With HSE12, we obtain for LaB8 (#191) a calculated bandgap energy of 0.00 eV.
With DFT (r2SCAN), we obtain for Zn-site Ag (site 1 of 3) in ZnSe (#160) (1/12 substitution) a calculated maximum bandgap in the neighbourhood of the Fermi energy of 1.603 eV and a calculated energy separation between the highest filled and lowest empty states of 0.000 eV. As measured, undoped ZnSe (F-43m) has a band gap of 2.58 eV (298 K, direct).
Calculations on a film with its surfaces parallel to the (101) planes of TaAu (around 12 Å thick, {111} surface in the parent cubic setting, substitutional Zr on the outermost Ta sites) with GAM yield a calculated bandgap energy of 0.00 eV.
Calculations on the (11-20) face of CdS (#160) (thickness t = 10.3 Å) with DFT (r2SCAN) yield a conduction band minimum below the vacuum level of 4.18 eV. Measurements on CdS (P63mc) find an electron affinity of 4.5 eV (approximate value).